Hf<sub>2</sub>WC<sub>3</sub> (hafnium tungsten carbide) [I4/mmm, tetragonal] / DFT-PBE / electronic DOS in a window of about ±0.2 eV centered on the Fermi energy: 0.354 states/eV per atom
AgAl5Se8 [F-43m], -1.5% biaxial strain in the (001) plane / HSE06@PBE / calculated lowest direct bandgap: 1.378 eV
GeInSb<sub>3</sub>S<sub>7</sub> [P3m1, trigonal] / rVV10 / average volume per atom: 24.0 Å³/atom
ZrMoS4, sheet / DFT-PBEsol / electron work function: 6.14 eV
GeSi6 [R3m], -1% biaxial strain in the (0001) plane / DFT-PBEsol (remark: doubtful: a label or description may not fit the structure that was computed) / electron effective mass: 0.26 m0
NaLaZr2O6 [Fm-3m] / DFT-r2SCAN / electron effective mass: 2.81 m0
Sr2ZrTiO6 [I4/m], -1.5% uniaxial strain along [110] / rev-vdW-DF2 / electron effective mass: 0.77 m0
thiospinel CuCr<sub>2</sub>S<sub>4</sub> / DFT-PBE / magnetization M: 0.72 μB per atom; vs measured: saturation moment per atom = 0.71 μB (spinel, approximate value)
SnCdSe2, sheet / HSE06@PBE / calculated band gap: 2.08 eV
In2SeS [P-3m1] / PBE+D2 (remark: doubtful: it includes the strain energy of another functional's geometry) / E<sub>form</sub>: -0.34 eV atom⁻¹
AgTaO<sub>3</sub> (silver tantalum oxide) [R-3c, rhombohedral] / DFT (LDA) / E<sub>form</sub>: -2.38 eV atom⁻¹
Sr<sub>5</sub>Sb<sub>3</sub>O<sub>12</sub> [P-1, triclinic] / DFT-PBE / a: 5.896 angstrom / b lattice parameter: 5.987 angstrom / cell parameter along the c axis: 8.392 angstrom / density ρ: 5.579 g cm⁻³ / average nearest-neighbor distance: 2.147 angstrom / shortest Sr nearest-neighbour distance: 2.387 angstrom